Calculated properties

ordered Ge0.5Si0.5O2(010) slab (space group Pc, No. 7), t_film = 10.2 Å / PBE+D3 / calculated Eg: 3.6 eV
Cu, substitutional palladium (Pd_Cu), 1 in every 27 substituted / GGA-PBE (remark: doubtful) / energy of substitution: -0.5 eV
Al2AsP (space group P-4m2) / vdW-DF-cx / energy of mixing ΔE_mix (reference states: AlAs and AlP, both in space group F-43m): 7.372 meV/atom
TaN(10-10) slab (space group P63/mmc, No. 194), t_film = 10.2 Å / MACE-MPA-0 (machine-learned potential) / surface energy: 1.9 J m-2
SnCu3(0001) slab (space group P63/mmc, No. 194), t_film = 4.3 Å / GGA-PBE / electron work function: 4.4 eV
CoSi2, (111) thin film, thickness ≈ 12 Å / GGA-PBEsol / unit-cell edge length a: 3.756 Å / average distance from each atom to its closest neighbor: 2.282 Å / thickness d from the bottommost to the topmost atom: 10.46 Å
HfTaC2 (space group R-3m), neutral Ta vacancy, 32-atom cell, from the pure elements / GGA-PBE / ΔEf: 5.7 eV
NaGa4 (space group I4/mmm), (100) surface, 6.3 Å film / r2SCAN meta-GGA (remark: doubtful) / DOS within ~0.2 eV of EF: 0.469 states/eV per atom
Cd2Zn2TeSe2S (space group P2, No. 3) / r2SCAN meta-GGA / density ρ: 5.328 g/cm3 / average distance from each atom to its closest neighbor: 2.487 Å / unit-cell edge length a: 5.909 Å / length of lattice vector b: 6.002 Å / c lattice constant: 5.916 Å / cell angle beta (conventional cell): 90.75 degrees
Nb2TaC3(010) slab (space group Immm, No. 71), t_film = 4.4 Å / rev-vdW-DF2 / electron work function: 3.8 eV
2H-PbI2 / PBE0@PBE / calculated lowest direct bandgap: 3.600 eV [measured: band gap 2.32 eV (298 K, direct)]
Cd2CaAs2(11-20) slab (space group P-3m1, No. 164), t_film = 6.7 Å / PBE0@PBE / electron affinity χ: 3.7 eV
WHfN2 (space group P-6m2, No. 187) / GGA-PBE / formation energy from the elements: -0.8 eV atom⁻¹
NiTiZr2Si4 (space group Pm, No. 6) / PET-OMat-S (machine-learned potential) / formation energy from the elements: -0.6 eV atom⁻¹
W3NbS8 (space group Pmm2, No. 25), neutral sulfur vacancy (V_S) (site 1 of 4), 24 atoms per supercell / r2SCAN meta-GGA (remark: doubtful) / DOS within ~0.4 eV of EF: 0.253 states/eV per atom
monoclinic CoAs2(010) slab, t_film = 5.8 Å / GGA-PBEsol / average distance from each atom to its closest neighbor: 2.266 Å / slab thickness between the outermost nuclei: 4.438 Å / min. internuclear distance: 2.239 Å